DFT results

Q: What does r²SCAN give for C on O's site next to Sn on Ga's site in beta-Ga2O3 [C2/m] (remark: C_O–Sn_Ga(+5) may not be converged)?
A: The E(+5/+1) - E_VBM is 1.04 eV.

Q: What does HSE06 give for Sb at the Ge position in CaGeSiO5 [C2/c]?
A: The E(+1/-1) - E_VBM is 4.55 eV and the E_CBM - E(+1/-1) is 1.17 eV.

Task: estimate the r2SCAN with HSE06 band edges result for P at the Si position in thortveitite-type In2Si2O7.
Answer: E(+1/0) - E_VBM 4.64 eV and E_CBM - E(+1/0) 0.07 eV

Q: What does r2SCAN with HSE06 band edges give for a Ni self-interstitial in hexagonal perovskite BaNiO3?
A: The E(+2/+1) - E_VBM is 1.96 eV, the E_CBM - E(+2/+1) is 1.29 eV, the E(-1/-2) - E_VBM is 2.88 eV and the E_CBM - E(-1/-2) is 0.37 eV.